crystal; case; functional; remark; DW migration barrier, defect-free, same wall area [eV]
Y replacing a host Hf atom at the head-to-tail 90° domain wall lying in the (011) plane of orthorhombic HfO2 (Pca2_1, No. 29); twinned by (a,c,b) so that b and c swap, net defect charge -1, site (0, 0, 0) of the nonpolar prototype cell, 74 Å² of domain wall for each defect, wall propagation with oxygens staying within their cation tetrahedra; HSE06 on r2SCAN+rVV10 geometries; not checked against measurements; 0.060
substitutional samarium at the Hf site in the 180° polarization domain wall lying on (010) in Pca2_1 Hf0.5Zr0.5O2; sign change of the tetragonal order parameter at a locally Pbca wall, polar sheets in register, layer-by-layer cation order along c, charge -1 defect at (x, y, z) = (0, 0, 0) of the nonpolar parent cell, one every 53 Å² of wall, O crosses the metal plane during wall migration; PBEsol on r2SCAN+rVV10 geometries; not checked against measurements; 0.729
interstitial O at the 180° domain wall on (010) in polar orthorhombic (Pca21) Hf0.5Zr0.5O2; sign change of the tetragonal order parameter at a locally Pbca wall, polar sheets in register, layer-by-layer cation order along c, charge -2 defect at (x, y, z) = (0, 0, 0.5) of the nonpolar parent cell, one every 53 Å² of wall, O crosses the metal plane during wall migration; PBEsol on r2SCAN+rVV10 geometries; not checked against measurements; 0.729
O vacancy at the 180° domain wall on (100) in tetragonal PbTiO3; a, b lattice-matched to SrTiO3, defect charge +2 e, position (0.5, 0.5, 0) in fractions of the non-polar parent unit cell, 1 defect/145 Å² of domain wall, wall constrained to stay flat while moving; PBEsol on r2SCAN+rVV10 geometries; not checked against measurements; 0.756
La in place of Hf paired with a vacancy of O at the 180° domain wall on (100) in polar orthorhombic (Pca21) HfO2; with the tetragonal pattern kept and the polar layers in register, charge +1, defect at (0, 0, 0) and (0.25, -0.25, -0.25) of the non-polar parent's cell, 3-fold O site, one defect per 51 Å² of wall, wall moving with oxygen staying in its cation tetrahedron; r2SCAN on r2SCAN+rVV10 geometries; "not checked against measurements; depends on the cell's width"; 0.321
substitutional scandium at the Hf site in the 180° polarization domain wall lying on (100) in Pca2_1 Hf0.5Zr0.5O2; with the tetragonal pattern reversed and the polar layers in register, cations ordered in planes that alternate along c, charge -1, defect at (0, 0, 0) of the non-polar parent's cell, one defect per 51 Å² of wall, wall moving with oxygen crossing the cation plane; HSE06 on r2SCAN+rVV10 geometries; not checked against measurements; 0.106
Al_Ti substitutional defect at the 180° DW on (100) in tetragonal PbTiO3; a, b lattice-matched to SrTiO3, defect charge -1 e, position (0.5, 0.5, 0.5) in fractions of the non-polar parent unit cell, 1 defect/65 Å² of domain wall, wall constrained to stay flat while moving; r2SCAN on r2SCAN+rVV10 geometries; not checked against measurements; 0.331
Y in place of Zr paired with a vacancy of O at the 180° domain wall on (100) in polar orthorhombic (Pca21) ZrO2; with the tetragonal pattern reversed and the polar layers in register, charge +1, defect at (0, 0, 0) and (0.25, -0.25, -0.25) of the non-polar parent's cell, 3-fold O site, one defect per 51 Å² of wall, wall moving with oxygen crossing the cation plane; r2SCAN+rVV10; not checked against measurements; 0.077
O vacancy at the 180° domain wall on (100) in tetragonal BaTiO3; a, b lattice-matched to SrTiO3, defect charge +2 e, position (0.5, 0.5, 0) in fractions of the non-polar parent unit cell, 1 defect/65 Å² of domain wall, wall constrained to stay flat while moving; HSE06 on r2SCAN+rVV10 geometries; "not checked against measurements; may not be converged with the cell's length"; 0.413
substitutional fluorine at the O site in the 180° polarization domain wall lying on (010) in Pca2_1 Hf0.5Zr0.5O2; tetragonal distortion in phase across the boundary, polar layers not offset, cation planes alternating along the c axis, net charge +1, defect at nonpolar parent coordinates (0.25, 0.75, 0.25), O site of coordination number 3, 53 Å² of boundary per defect, boundary motion with O confined to its cation tetrahedron; r2SCAN on r2SCAN+rVV10 geometries; not checked against measurements; 0.158
H in place of O at the 180° domain wall on (010) in polar orthorhombic (Pca21) HfO2; with the tetragonal pattern reversed and the polar layers in register, which is locally Pbca, charge +1, defect at (0.25, 0.75, 0.25) of the non-polar parent's cell, 3-fold O site, one defect per 53 Å² of wall, wall moving with oxygen crossing the cation plane; r2SCAN on r2SCAN+rVV10 geometries; not checked against measurements; 0.856
a vacancy of O at the 180° domain wall on (100) in polar orthorhombic (Pca21) HfO2; with the tetragonal pattern reversed and the polar layers in register, charge +2, defect at (0.25, 0.75, 0.25) of the non-polar parent's cell, 3-fold O site, one defect per 51 Å² of wall, wall moving with oxygen crossing the cation plane; LDA on r2SCAN+rVV10 geometries; not checked against measurements; 0.124
substitutional yttrium at the Hf site in the 180° polarization domain wall lying on (110) in Pca2_1 Hf0.5Zr0.5O2; with the tetragonal pattern reversed and the polar layers in register, cations ordered in planes that alternate along c, charge -1, defect at (0.5, 0.5, 0) of the non-polar parent's cell, one defect per 74 Å² of wall, wall moving with oxygen crossing the cation plane; r2SCAN+rVV10; "not checked against measurements; depends on the cell's width"; 0.245
paired Sc_Al and O_N substituents at the 180° DW on (11-20) in wz-AlN; armchair inversion domain boundary, charge state +1, defect pair at (0.333, 0.667, 0) and (0.333, 0.667, -0.5) in the nonpolar parent cell, wall area 107 Å² per pair, wall kept planar during motion; LDA on r2SCAN+rVV10 geometries; not checked against measurements; 1.946
hydrogen ion (proton) bound to O at the 180° ferroelectric domain wall on (010) in polar orthorhombic (Pca2₁) Hf0.5Zr0.5O2; tetragonal distortion in phase across the boundary, polar layers not offset, cation planes alternating along the c axis, net charge +1, defect at nonpolar parent coordinates (0.25, 0.25, 0.25), O site of coordination number 4, 53 Å² of boundary per defect, boundary motion with O confined to its cation tetrahedron; PBEsol on r2SCAN+rVV10 geometries; not checked against measurements; 0.127
N in place of O at the 180° domain wall on (010) in polar orthorhombic (Pca21) HfO2; with the tetragonal pattern reversed and the polar layers in register, which is locally Pbca, at +1% biaxial strain across the polar axis, charge -1, defect at (0.25, 0.75, 0.25) of the non-polar parent's cell, 3-fold O site, one defect per 53 Å² of wall, wall moving with oxygen crossing the cation plane; PBEsol on r2SCAN+rVV10 geometries; not checked against measurements; 0.836